Simulation summary

When CdThNAs (#166) (-1.5% uniaxial strain along [11-20]) is calculated with TASK, the calculated band gap is 1.2 eV.